DFT results

Compound	System	Functional	Remark	Segregation energy from a substitutional site in bulk Ir (negative if bound) (most stable site) [eV]
Co solute atom at the Σ3 (112) symmetric tilt grain boundary about [1-10] in fcc Ir	one solute per 0.72 nm² of boundary area	GGA-PBEsol	the same calculation in r2SCAN missed its lab check	-0.11